Q: What does Boltzmann equation in r²SCAN+U+rVV10 give for CaCo₂O₄ (I4₁/a) (remark: without scattering by spins)?
A: The lowest directional κ_L at 300 K (r2SCAN+U, phonon BTE) is 5.38 W/m-K, the ratio of κ_ph along the most conductive direction to that along the least conductive (300 K, Boltzmann equation, r²SCAN+U) is 1.56 and the r2SCAN+U+rVV10 mean lattice thermal conductivity κ_l at 300 K is 6.4 W/m-K.

Task: estimate the Boltzmann equation in r²SCAN+U+rVV10 result for triclinic nickel metavanadate (remark: without scattering by spins).
Answer: lowest directional κ_L at 300 K (r2SCAN+U, phonon BTE) 5.56 W/m-K, ratio of κ_ph along the most conductive direction to that along the least conductive (300 K, Boltzmann equation, r²SCAN+U) 1.42 and r2SCAN+U+rVV10 mean lattice thermal conductivity κ_l at 300 K 6.8 W/m-K

Task: estimate the Boltzmann equation in r²SCAN+U result for Mg₄VO₅ (C2/m) (temperature: 300) (remark: without scattering by spins).
Answer: lowest directional κ_L at 300 K (r2SCAN+U, phonon BTE) 21.40 W/m-K

Q: What does Boltzmann equation in r²SCAN+U give for Fe2GeO4 (Fd-3m) (remark: without scattering by spins)?
A: The lowest directional κ_L at 300 K (r2SCAN+U, phonon BTE) is 12.72 W/m-K and the κ_l,avg at T = 300 K from r²SCAN+U is 13.43 W/m-K.